Calculated properties

crystal  symmetry  theory  remark  enthalpy of mixing ΔH_mix from the I4/mcm end members Pt3Ge and Pt3Si [meV per atom]
Pt12SiGe3  P-42m  HSE12s  doubtful: the cell and its end members may not have kept one structure  2.455